{"compound": "amorphous SiO2 with 4.1 F per nm²", "system": "etch step (*O)2SiF2 + FNO(g) → (*O)SiF3 + *ONO (FNO breaking the Si-O back bond; once the site has reacted with 1 HF), at the Si that starts bonded to F at 1.56, F at 1.57, O at 1.60 and O at 1.60 Å, whose 1.60 Å bond breaks, 1.45 nm² cell", "method": "r²SCAN+rVV10", "remark": "this method missed its lab check on barriers; a lower path may exist; one patch of a glass that a learned potential made; one site of one small amorphous model; the surface is metastable, as it has a lower form", "E_act (adsorbed reactants → TS) [eV]": 0.31, "transition-state energy relative to the separated reactants [eV]": -0.12, "reverse barrier [eV]": 0.24, "overall activation energy (maximum energy increase from any state to any subsequent state) [eV]": 0.31}
{"compound": "Ge(111) covered by 1 ML H (one per top Ge atom)", "system": "etch step (*Ge)3Ge(NH2) + HF(g) → (*Ge)2GeF(NH2) + *GeH (HF breaking the Ge-Ge back bond), 1.25 nm² cell", "method": "r²SCAN+rVV10", "remark": "this method missed its lab check on barriers; a higher saddle may lie on the way; a lower path may exist", "E(TS) − E(adsorbed state) [eV]": 2.32, "transition-state energy relative to the separated reactants [eV]": 1.64, "reverse barrier [eV]": 1.26}